Simulation summary

r2SCAN predicts that IrSi (Pmmn) has a density of 13.43 g/cm3, a mean nearest-neighbour distance of 2.430 angstrom, a lattice parameter a of 2.863 angstrom, a length of lattice vector b of 3.672 angstrom, a unit cell dimension c of 5.183 angstrom and an average distance from the Ir site to its 10 nearest neighbors of 2.683 angstrom. In the lab, IrSi (Pnma) shows a density of 13.065 g/cm³ (X-ray).
r2SCAN+D3(BJ) gives I4SW (P-1) a density of 5.772 g/cm3, a mean nearest-neighbour distance of 2.499 angstrom, a lattice parameter a of 7.142 angstrom, a length of lattice vector b of 7.494 angstrom, a unit cell dimension c of 8.499 angstrom and an average distance from the I site to its first coordination shell of 2.707 angstrom.
PBEsol gives In2MnS6Sn2 (C2/m) a density of 4.893 g/cm3, a mean nearest-neighbour distance of 2.591 angstrom, a lattice parameter a of 6.865 angstrom, a length of lattice vector b of 11.42 angstrom, a unit cell dimension c of 6.545 angstrom and a ∠(a, c) of the conventional cell of 109.1 °.
r2SCAN predicts that CaNbO6V (P-1) (ordered, space group P-1, 33% unlike pairs) has a density of 3.925 g/cm3, a mean nearest-neighbour distance of 1.838 angstrom, a lattice parameter a of 5.213 angstrom, a length of lattice vector b of 7.101 angstrom and a unit cell dimension c of 7.385 angstrom.